Simulation summary

| crystal | symmetry | case | functional | remark | result |
|---|---|---|---|---|---|
| ZrCo4Al8 | I4/mmm, #139 | - | SevenNet-0 (machine-learned potential) | - | minimum optical phonon frequency ω_min at the Γ point (imaginary modes negative) 87.63 1/cm |
| MgFeF4 | Cmmm, #65 | -2.25% uniaxial deformation along [001] | PET-OMat-S (machine-learned potential) | without LO-TO splitting | highest phonon wavenumber at q = 0 (without LO–TO splitting) 485 1/cm |
| TiSTe | - | sheet, uniaxial strain εyy = -0.75%, y in-plane and ⊥ shortest lattice vector | rSCAN | - | vacuum work function 5.14 eV |
| Hf2Fe4SnC | P4/mmm, #123 | - | PBEsol | - | crystal density 11.63 g/cm3; average nearest-neighbor distance ⟨dNN⟩ 2.515 Å; unit cell dimension a 4.143 Å; length of lattice vector c 5.917 Å; average distance from the Hf site to its first coordination shell 2.654 Å |
| Sc3In2Al3N8 | Cm, #8 | (010) biaxial strain, ε = +1.5% | PBE | - | average volume per atom 11.1 A^3/atom |
| AgCrO2 | C2/m, #12 | - | HSE06 | - | highest spin magnetic moment among all atomic sites 2.867 Bohr magnetons |
| SnReS4 | P-6m2 | -1.5% uniaxial strain along [1-100] | PBE+D3(BJ) | - | ⟨ε⊥⟩ 0.522 % |
| YZn2 | Fd-3m, #227 | cell parameters taken from HfZn2 | PBEsol | - | bulk modulus B 142 GPa |
| TaNbP2 | Cc, #9 | - | PBEsol | - | crystal density 8.989 g/cm3; average nearest-neighbor distance ⟨dNN⟩ 2.514 Å; unit cell dimension a 9.365 Å; unit-cell parameter b 9.365 Å; length of lattice vector c 6.122 Å; lattice parameter β (conventional cell) 112.5 degrees |
| GeSe | - | sheet, in-plane strain: -1.5%, biaxial | HSE06@PBE | - | calculated lowest direct band-gap energy E_dir 1.069 eV |
| Sr2Ta2Ir4Ga | C2/m | - | PBE | - | crystal density 11.41 g/cm3; average nearest-neighbor distance ⟨dNN⟩ 2.672 Å; unit cell dimension a 11.94 Å; unit-cell parameter b 4.090 Å; length of lattice vector c 10.13 Å; lattice parameter β (conventional cell) 126.0 degrees |
| SnPbSe2 | R-3m, #166 | (10-10) biaxial strain, ε = -3.6% | PBEsol | - | minimum optical phonon frequency ω_min at the Γ point (imaginary modes negative) 42.60 1/cm |